Computed values

LDA on rescaled PBEsol geometries run on Co (P63/mmc), step along [-12-10] (that of faces tilted towards (0001)) on the (10-11) surface, unreconstructed, terrace ending in a close pair of planes, one layer high, from the vicinal (10-12) surface with terraces 5.5 Å wide, second lowest-energy edge termination in PBEsol, whose least coordinated atom is Co with 7 neighbours (remark: such dipoles came out smaller than the few measured ones) finished: step dipole per period along the edge (positive values lower the work function) = 0.117 D
PBEsol on r2SCAN geometries run on substitutional B on the Ta site in amorphous Ta50Si20N30, mean value over the sites sampled (remark: not checked against measurements; a learned potential made the glass; sites were chosen for an easy hop of the host's atom) finished: hopping barrier to a neighbouring vacant Ta site = 1.51 eV
HSE06 hybrid DFT run on 4H-CSi, (Cl_C + C_Si) complex, minimum-energy configuration at every charge state (remark: its two charges lie on unlike sites or axes; not checked against measurements) finished: transition level ε(2+/+) measured from the VBM = 1.96 eV, d(ET − EV)/dp, +2/+1 level = -4 meV/GPa, pressure coefficient of EC − ε(+2/+1) = 6 meV/GPa
rev-vdW-DF2 run on reaction HfHCpCl2* → HfCpCl2* + H* on Hf/N-terminated HfN(100) (remark: this method puts whole depositions too far uphill) finished: reaction energy relative to isolated adsorbed species, without coadsorbate interactions = 0.76 eV